Formula & Case & Functional & Remark & log10(k/s⁻¹) from the start of the reaction path at 400 °C & log10(k/s⁻¹) from the start of the reaction path at 600 °C & log10(k/s⁻¹) from the start of the reaction path at 800 °C & log10(k/s⁻¹) from the start of the reaction path at 1000 °C \\
\hline
(001)-(2×1) surface of Si, clean away from the reaction site & reaction Al(CH3)2* → AlCH3* + CH3* (decomposition of an adsorbed fragment; the group's CH3 moves to a surface Si atom that is three or more bonds from its site, and its Al atom bonds to a surface Si atom that is two bonds from its site) at the two atoms of one dimer (Si-Al(CH3)2 and Si-CH3), surface cell area 2.36 nm² & transition-state theory on RPBE//r2SCAN+rVV10 & r2SCAN+rVV10 missed its lab check on barriers; a state with two lone dangling bonds may have a lower, spin-polarized form; the surface rearranged as it relaxed & 8.9 & 9.8 & 10.3 & 10.6 \\